Measurements on CdSe (wurtzite, P63mc) find an ionisation energy of 6.62 eV ((110) face, photothreshold).
Task: estimate the PBE+D3(BJ) result for the (110) surface of zinc-blende CdSe in F-43m (8.6 Å film).
Answer: VBM depth below vacuum 5.7 eV

Task: estimate the HSE06@PBE result for a 2D form of BiBr3.
Answer: VBM depth below vacuum 7.8 eV

Task: estimate the revPBE result for a (11-20) slab of Pb2SSe in R-3m, rhombohedral (t_film = 8.5 Å).
Answer: VBM depth below vacuum 4.5 eV

Q: What does optB88-vdW give for a (100) slab of TiHfO4 in I-4m2, tetragonal (t_film = 7.8 Å)?
A: The VBM depth below vacuum is 7.1 eV.

Task: estimate the DFT-HSE06 result for a 2D form of NaSbSeTe in Pmn21, orthorhombic (2-layer stack).
Answer: VBM depth below vacuum 4.8 eV

Task: estimate the DFT (LDA) result for a (11-20) slab of GeSi3 in R3m, rhombohedral (hydrogen-terminated film, 11.6 Å thick).
Answer: VBM depth below vacuum 4.7 eV

Task: estimate the HSE06@PBE result for a (110)-oriented film of InAs (about 9 Å thick, with phosphorus in place of the outermost arsenic) (remark: doubtful: the k-mesh, or the interpolation on it, may be too coarse).
Answer: VBM depth below vacuum 5.4 eV

Q: What does DFT-PBEsol give for a (11-20) slab of wurtzite SiC (hydrogen-terminated film, 4.6 Å thick)?
A: The VBM depth below vacuum is 5.5 eV.